First-principles data

SiAsCl (space group Pnnm); r2SCAN+rVV10; net spin moment: 0.0 μ_B/atom
Sn5Na (space group P-421m); r²SCAN; density: 5.68 g cm⁻³; ΔE vs. competing phases: 20 meV atom⁻¹; E_coh: 2.97 eV per atom; density of states at the Fermi energy: 0.16 per eV per atom
BiAc2SbO2 (space group P-4m2); r2SCAN+rVV10; density: 8.48 g cm⁻³; ΔE vs. competing phases: 31 meV atom⁻¹; E_coh: 5.54 eV per atom; density of states at the Fermi energy: 0.18 per eV per atom
RhMg2Si (space group F-43m); r²SCAN; α_sol (flat surface): 48 %; −ε′/ε″ (633 nm): 0.00; reflectance R at λ = 633 nm: 32 %; light transmittance τ_v of a layer of thickness 10 nm under daylight illumination: 36 %; difference in reflectivity between polarization directions at a wavelength of 633 nm: 0 points; average interband ε_2 from 800 to 2500 nm: 8.4
Ti2MgB2O2 (space group R-3m); r2SCAN+rVV10; formation enthalpy: -2.1 eV per atom
LiGaSi2N4 (space group I-4); r2SCAN+rVV10; formation enthalpy: -1.2 eV per atom
RhMg2BaH8 (space group P-3m1); r2SCAN+rVV10; photon-energy span of the optically clear window above the lowest-lying plasmon mode: 2.58 eV; width of the hyperbolic energy window: 0.00 eV; C*: 17; L*: 27; a*: 13; CIELAB b*: -10
MgLa2Si2 (space group P4/mbm); r2SCAN+rVV10; V/N: 25 Å³ per atom